First-principles data

* tetragonal Mn₄Pd₃Pt (space group P4/mmm): DFT-HSE06 (remark: not the ground state) atomic volume 15.5 Å3/atom
* chalcopyrite MgGeP₂: DFT (LDA) atomic volume 21.5 Å3/atom